Q: What does r2SCAN meta-GGA give for MoO2F in #74?
A: The lowest plasma energy E_p over electric-field directions is 3.33 eV, the intermediate-to-maximum principal plasma frequency ratio is 1, the solar absorptance α_s (flat surface) is 39 %, the light transmittance τ_v of a layer of thickness 200 nm under daylight illumination is 2 %, the negative of the ratio of the real to the imaginary part of the permittivity at 555 nm is 0.19 and the spectral reflectance at 555 nm is 48 %.

Task: estimate the r2SCAN meta-GGA result for CaY3CO3 in Pm-3m.
Answer: lowest plasma energy E_p over electric-field directions 4.02 eV, intermediate-to-maximum principal plasma frequency ratio 1, solar absorptance α_s (flat surface) 59 %, light transmittance τ_v of a layer of thickness 200 nm under daylight illumination 1 %, negative of the ratio of the real to the imaginary part of the permittivity at 555 nm 0.00 and spectral reflectance at 555 nm 20 %